First-principles data

[Ti(H3SiO4)(OH)(H2O)4]²⁺(aq), octahedral, singlet, ligand bound by 1 O, protonated at O ×3; ligand, in any protonation state: silicate by ωB97M-V/SMD//B3LYP-D4 with no outer waters => Ti charge in Knizia's intrinsic atomic orbital scheme 1.55 e, IAO fragment charge of the H3SiO4 ligand -0.23 e, mean IAO partial charge on the H₂O ligands 0.22 e, IAO fragment charge of the hydroxido ligand -0.21 e, most positive IAO partial charge among the hydrogen atoms 0.459 e
aqueous [TiO(C2H5NO2)(H2O)4]²⁺, distorted octahedral, singlet, ligand bound by 1 carboxyl O, protonated at amine N; ligand, in any protonation state: glycinate by ωB97M-V/SMD//B3LYP-D4 with no outer waters => Ti charge in Knizia's intrinsic atomic orbital scheme 1.42 e, intrinsic atomic orbital charge on the glycinate ligand 0.38 e, q_IAO(O_oxo) -0.57 e, mean IAO partial charge on the H₂O ligands 0.19 e, most positive IAO partial charge among the hydrogen atoms 0.454 e
[TiF2(OH)3(H2O)]⁻ anion in water, distorted octahedral, singlet by ωB97M-V/SMD//B3LYP-D4 with no outer waters => Ti charge in Knizia's intrinsic atomic orbital scheme 1.54 e, average IAO charge per F ligand -0.61 e, mean IAO charge of the hydroxo ligands -0.47 e, net IAO charge on the coordinated water molecule 0.09 e, most positive IAO partial charge among the hydrogen atoms 0.420 e
[Ti(C4H3O6)(OH)3(H2O)]2− in water, distorted octahedral, singlet, ligand bound by 1 alcohol O and 1 carboxyl O, protonated at alcohol O; ligand, in any protonation state: L-tartrate by ωB97M-V/SMD//B3LYP-D4 with no outer waters => Ti charge in Knizia's intrinsic atomic orbital scheme 1.45 e, intrinsic atomic orbital charge on the L-tartrate ligand -2.15 e, net IAO charge on the coordinated water molecule 0.05 e, mean IAO charge of the hydroxo ligands -0.45 e, most positive IAO partial charge among the hydrogen atoms 0.415 e
aqueous [TiOCl2(OH)2]²⁻, distorted trigonal bipyramidal, singlet by ωB97M-V/SMD//B3LYP-D4 with no outer waters => Ti charge in Knizia's intrinsic atomic orbital scheme 1.28 e, average IAO charge per Cl ligand -0.66 e, mean IAO charge of the hydroxo ligands -0.57 e, q_IAO(O_oxo) -0.81 e, most positive IAO partial charge among the hydrogen atoms 0.378 e
aqueous [Ti(NH3)(H2O)5]³⁺, octahedral, doublet by ωB97M-V/SMD//B3LYP-D4 with no outer waters => Ti charge in Knizia's intrinsic atomic orbital scheme 1.52 e, intrinsic atomic orbital charge on the ammonia ligand 0.27 e, mean IAO partial charge on the H₂O ligands 0.24 e, most positive IAO partial charge among the hydrogen atoms 0.455 e, N_α − N_β on Ti 0.99